Calculated properties

Calculations on gaseous IrO2I2 (name: diiododioxoiridium) with ωB97X-D3(BJ) yield a Ir-O distance (center to ligand) of 1.707 Å, a Ir-I distance (center to ligand) of 2.529 Å, a I-Ir-I angle of 91 degrees, a I-Ir-O angle of 109 degrees and a O-Ir-O angle of 124 degrees.